First-principles data

N diffusion along the coincidence interface of Rh(111) with Si-terminated 3C-SiC(111), matched at 4:3 surface cells, rotated by 30°, SiC strained by 0.7% and 0.7% by r2SCAN meta-GGA (remark: this method missed its lab check; an idealized interface) => barrier to interstitial diffusion of N along [-101] 1.72 eV, barrier to interstitial diffusion of N along [1-21] 1.72 eV
breakup of surface-bound Ir(CH2CHCH2)(CO)3 into adsorbed Ir(CO)3 and CH2CHCH2 fragments on the (111) face of iridium already carrying 5.6 CO per square nanometer, 1.61 nm² cell by harmonic transition-state theory on r²SCAN+rVV10//rev-vdW-DF2 (remark: the same calculation in rev-vdW-DF2 missed its lab check on clean surfaces' barriers; a bond is so stretched that an adsorbate may be little more than its pieces; a ligand is bound by another atom than usual; an adsorbed state may be short-lived; the barrier may be far too high, as the path may not begin at the reactant's lowest pose; may be too fast, as any rise to the separated fragments isn't counted) => log₁₀ of the forward rate constant kf (s⁻¹) at 200 °C 0.7, log₁₀ of the forward rate constant kf (s⁻¹) at 300 °C 2.8, log₁₀ of the forward rate constant kf (s⁻¹) at 400 °C 4.3